Simulation summary

According to r2SCAN+rVV10, Ac2PbGe2 in Cmmm (no spin) has an energy of formation of -0.8 eV/atom.